First-principles data

* unpassivated, adsorbate-free p(2x2) Si0.5Ge0.5(100) with buckled surface dimers, reaction SiH2Cl2 → SiH2Cl* + Cl*, in-plane cell area 1.22 nm²: r²SCAN+rVV10 (remark: not checked against measurements; one random arrangement of the alloy) reaction energy (from the separated reactants to the adsorbed products) -1.84 eV
* SiH2F2* → SiHF2* + H* on Mo(321): r²SCAN+rVV10//rev-vdW-DF2 (remark: not checked against measurements) reaction energy (each species adsorbed separately) -0.95 eV
* methylated amorphous SiO2 (a model of SiOCH), with 2.8 Si-CH3 and 1.4 OH per nm², reaction O-[C3H9Si]* + Si2Cl6 → O-Si(SiCl3)Cl2* + [C3H9Si]Cl at a full inhibitor layer of (dimethylamino)trimethylsilane (bound by SiMe3(NMe2) + H* → SiC3H9* + C2H7N; 0.7 per nm²), 1.45 nm² cell: optB88-vdW//r²SCAN+rVV10 (remark: not checked against measurements; one patch of a glass that a learned potential made; the slab may have a lower form) reaction energy (from the separated reactants to the adsorbed products) -0.79 eV, reaction energy (from the separated reactants to the separated products) -0.39 eV
* the reaction Mo((CH3)3CN)2(NH)* → Mo((CH3)3CN)(NH)* + (CH3)3CN* on Mo/N-terminated β-Mo2N(001): r²SCAN+rVV10//rev-vdW-DF2 (remark: this method puts whole depositions too far uphill; the program warned about an electronic state) reaction energy (each species adsorbed separately) 0.09 eV
* H2(ads) + Cl(ads) → HCl(ads) + H(ads) on Al/Rh-terminated RhAl(110): rev-vdW-DF2 (remark: not checked against measurements) reaction energy (each species adsorbed separately) 1.04 eV
* decomposition of *CH3OH to *CH3 and *OH on CO-modified Rh(111) (CO coverage 9.9 nm⁻²), slab cell with a surface area of 1.01 nm²: rev-vdW-DF2 (remark: not checked against measurements) reaction energy (each species adsorbed separately) 0.65 eV
* H-terminated Ge(100)-(2×1), one H per surface dimer atom, reaction SiH4 → SiH3* + H*, in-plane cell area 1.28 nm²: HSE06-D3(BJ)//r²SCAN+rVV10 (remark: not checked against measurements) reaction energy (from the separated reactants to the adsorbed products) -0.27 eV
* reaction Al(iPr-amd)(CH3)* → Al(CH3)* + iPr-amd* on Cu(111), iPr-amd: N,N'-diisopropylacetamidinate: RPBE//rev-vdW-DF2 (remark: this method puts whole depositions too far uphill) reaction energy (each species adsorbed separately) 1.34 eV
* breakdown of Ru(CH2CHCHCH2)(CO)2 already adsorbed on ruthenium (0001) into Ru(CO)2* and CH2CHCHCH2*: rev-vdW-DF2 (remark: this method puts whole depositions too far uphill) reaction energy (each species adsorbed separately) -0.38 eV
* Pt(111) + 3.7 F nm⁻² (terrace), etch step *PtF2 + *F → PtF3(g) (the Pt is an adatom, and takes F from the terrace), 1.07 nm² slab cell: r²SCAN+rVV10 (remark: not checked against measurements; its electronic state is in doubt; the open-shell product is less sure) reaction energy (to the separated products) 3.46 eV, desorption energy of the gaseous product 3.68 eV
* surface reaction NH3(ads) + O(ads) → NH2(ads) + OH(ads) on Al/Sc-terminated Al3Sc(111): RPBE//rev-vdW-DF2 (remark: not checked against measurements) reaction energy (each species adsorbed separately) 0.80 eV
* AlClI3(ads) → AlClI2(ads) + I(ads) on Al-terminated Al3Ta(110): RPBE//rev-vdW-DF2 (remark: this method puts whole depositions too far uphill; a bond is so stretched that an adsorbate may be little more than its pieces) reaction energy (each species adsorbed separately) -0.94 eV
* SiHF3* → SiHF2* + F* on Ir(211): optB88-vdW//rev-vdW-DF2 (remark: not checked against measurements) reaction energy (each species adsorbed separately) -0.01 eV
* bilayer-stepped 4H-SiC(0001), otherwise H-saturated, reaction H(g) + NH2* → NH* + H2(g) (abstraction by a radical) at a surface C atom at a step's edge, neighbouring C atom carrying H, lateral cell area 2.62 nm²: rev-vdW-DF2//r²SCAN+rVV10 (remark: not checked against measurements) reaction energy (from the separated reactants to the separated products) -0.74 eV
* the reaction HCO* → CH* + O* on Si-terminated C49-TiSi2(021) (axes a < c < b): optB88-vdW//rev-vdW-DF2 (remark: not checked against measurements) reaction energy (each species adsorbed separately) -1.96 eV
* the reaction CH2CHCHC* → CHCHCHC* + H* on Co/Si-terminated CoSi(100): rev-vdW-DF2 (remark: not checked against measurements) reaction energy (each species adsorbed separately) -0.12 eV
* bare wz-ZnO(10-10) surface, reaction MoO2Cl* → MoO2* + Cl* (further dissociation; following MoO2Cl2 → MoO2Cl* + Cl*; the grafted Mo is bonded to two O of the surface), in-plane supercell area 1.34 nm²: ωB97M-V//r²SCAN+rVV10 (remark: not checked against measurements) reaction energy 0.33 eV, reaction energy (to the product, at the best site found) -0.59 eV
* elementary step CO_ads → C_ads + O_ads at the Al-terminated Al3Ti(110) surface: RPBE//rev-vdW-DF2 (remark: not checked against measurements) reaction energy (each species adsorbed separately) -0.77 eV
* reaction cyclo[CH(Si)CHCHCHCH]* → (Cp)* + Si* on Si-terminated CoSi2(111): RPBE//rev-vdW-DF2 (remark: not checked against measurements) reaction energy (each species adsorbed separately) 0.63 eV
* amorphous Si2N2O functionalized with NH2 at 1.7/nm², OH at 3.4/nm² and NH at 3.4/nm², reaction Ru(tmm)(CO)3 → Ru(tmm)(CO)2* + CO (Ru(tmm)(CO)3 = tricarbonyl(trimethylenemethane)ruthenium), in-plane cell area 1.18 nm²: rev-vdW-DF2//r²SCAN+rVV10 (remark: not checked against measurements; its edge-sharing tetrahedra may be unusually reactive; one patch of a glass that a learned potential made; the slab has a lower form) reaction energy (from the separated reactants to the adsorbed products) 0.70 eV, reaction energy (from the separated reactants to the separated products) 0.90 eV, desorption energy of the gaseous product 0.20 eV
* amorphous MoO3 with an OH density of 4.1 nm⁻², as a model of native Mo oxide, reaction Ru(tmm)(CO)3 → Ru(tmm)(CO)2* + CO (Ru(tmm)(CO)3 = tricarbonyl(trimethylenemethane)ruthenium) at a full inhibitor layer of acetic acid (bound by AcOH + OH* → C2H3O2* + H2O; 4.1 per nm²), in-plane cell area 1.46 nm²: optB88-vdW//r²SCAN+rVV10 (remark: not checked against measurements; a structure isn't fully relaxed; one patch of a glass that a learned potential made; the reference layer relaxed to a lower form) reaction energy (from the separated reactants to the adsorbed products) 0.30 eV, reaction energy (from the separated reactants to the separated products) 0.52 eV
* amorphous Si28B6P4O75 (BPSG, 3 B : 2 P : 14 Si), reaction Si-O + NH3 → Si-NH2 + H-O of one molecule with one Si-O bond, r(Si–O) = 1.63 Å, θ(Si–O–P) = 151°, one bond selected for low ETS, attacked Si CN = 4 (O), leaving O CN = 1 (P) + 1 (Si): rev-vdW-DF2 on r²SCAN+rVV10 geometries (remark: the same calculation in r2SCAN+rVV10 missed its lab check on reaction energies; the glass is a bond-switching model) reaction energy (from the free gas and the empty glass, negative if favourable) -0.01 eV
* splitting of adsorbed cyclo[CH(SiCl)CHCHCHCH] into adsorbed Cp and adsorbed SiCl on the Si-terminated (110) facet of Mo3Si: rev-vdW-DF2 (remark: not checked against measurements) reaction energy (each species adsorbed separately) 0.14 eV
* hydrogenated amorphous silicon carbide (SiC:H) with 42% H (modelled as Si40C44H60), reaction Si-C + H2O → Si-OH + H-C of one molecule with one Si-C bond, mean over 3 typical bonds: PBE0-D3(BJ) on r²SCAN+rVV10 geometries (remark: the same calculation in r2SCAN+rVV10 missed its lab check on reaction energies; the glass is a bond-switching model) reaction energy (from the free gas and the empty glass, negative if favourable) 0.73 eV
* the reaction NH2* + O* → NH* + OH* on Si-terminated MnP-type RhSi(011) (axes b < a < c): rev-vdW-DF2 (remark: not checked against measurements) reaction energy (each species adsorbed separately) 0.17 eV
* Ir(CH2CHCH)(CO)3* decomposition to Ir(CO)3* + CH2CHCH* on an Si-terminated IrSi(011) slab with axes labelled so that b < a < c: rev-vdW-DF2 (remark: this method puts whole depositions too far uphill) reaction energy (each species adsorbed separately) -1.24 eV
* the reaction Pt(CO)2* → Pt(CO)* + CO* on Si-terminated PtSi(011) (axes b < a < c): rev-vdW-DF2 (remark: this method puts whole depositions too far uphill) reaction energy (each species adsorbed separately) 0.31 eV
* Al2O3 in the amorphous state, reaction Al-O + H2 → Al-H + H-O of one molecule with one Al-O bond, attack at the Al of one AlO5 unit, 1.83 Å bond taken as typical, leaving O shared by 3 Al at 98° and 107° to this bond: rev-vdW-DF2 on r²SCAN+rVV10 geometries (remark: the same calculation in r2SCAN+rVV10 missed its lab check on reaction energies; a learned potential made the glass; other bonds change too; the search is unsure in glasses with a metal) reaction energy (from the free gas and the empty glass, negative if favourable) 1.72 eV
* clean W(110) surface, reaction C6H13S* → C6H12 + SH* at a full inhibitor layer of hexanethiol (bound by HexSH → C6H13S* + ½ H2; 6.1 per nm²), in-plane cell area 1.48 nm²: optB88-vdW//r²SCAN+rVV10 (remark: r2SCAN+rVV10 missed its lab check on layers' densities and losses; the product isn't quite the equation's; the reference surface relaxed to a lower form) reaction energy (to the adsorbed products) 1.51 eV
* reaction Al(C2H5)(EtCp)* → Al(EtCp)* + C2H5* on Al/Ir-terminated IrAl(110): RPBE//rev-vdW-DF2 (remark: this method puts whole depositions too far uphill) reaction energy (each species adsorbed separately) -0.32 eV
* CH2CCHCC_ad → CHCCHCC_ad + H_ad on the (010) facet of ScSi terminated by both Sc and Si (axis lengths c < a < b): r²SCAN+rVV10//rev-vdW-DF2 (remark: not checked against measurements) reaction energy (each species adsorbed separately) 0.13 eV
* reaction cyclo[CH(SiI2)CHCHCHCH]* → cyclo[CH(SiI)CHCHCHCH]* + I* on Si-terminated NbSi2(10-12): r²SCAN+rVV10//rev-vdW-DF2 (remark: not checked against measurements; a bond is so stretched that an adsorbate may be little more than its pieces) reaction energy (each species adsorbed separately) -0.30 eV